Computed values

Within PBEsol, I substituting for S (next to 3 Ge) in SnGe6S3Te4 in Cm (1 in 6) is found to have a theoretical occupied-unoccupied gap of 0.000 eV.